Compound	Symmetry	Method	E_f [eV atom⁻¹]
Sc5Ag4In	P4/mmm	mBEEF	-0.44